Simulation summary

| compound | space group | case | method | calculated electronic band gap [eV] | experiment |
|---|---|---|---|---|---|
| 2H-WTe2 | P63/mmc | +1% uniaxial strain along [0001] | rev-vdW-DF2 | 0.80 | WTe2 (1T'): band gap = 0.06 eV (monolayer, film, epitaxial, approximate, spin-orbit gap, STS and ARPES) |
| alpha-cristobalite SiO2 | - | (110)-plane biaxial strain: +2%, cell clamped out of plane | PBEsol | 5.54 | unstrained SiO2 (quartz, P3121): band gap = 9.0 eV (approximate) |
| LaYO3 | No. 164 | - | HSE06 | 5.48 | - |
| Lu2SbTe | P4/mmm | - | r²SCAN | 0.00 | - |